{"formula": "antiparallel CdCl2 (top)/HfSe2 (bottom) bilayer during a lateral shift from AbC AcB to AbC BaC stacking", "case": "stacking sequence read from the bottom up, capital letters denote anions, lattice-matched by strain", "xc": "optB86b-vdW", "remark": "not checked against measurements", "lattice constant [Å]": 3.757, "change in the electrostatic potential step (vacuum above minus below) [mV]": -31.3, "switchable 2D polarization (half the magnitude of the change in the vertical dipole per area) [pC/m]": 0.138}